Calculated properties

formula  space group  theory  theoretical minimum direct energy gap [eV]  theoretical SOC-corrected band gap [eV]  theoretical direct band gap with SOC [eV]
CdHgI₄  P-4m2, no. 115  HSE06  2.48  2.14  2.14
CdMgTeSe  I2₁2₁2₁, no. 24  HSE06  2.18  1.94  1.94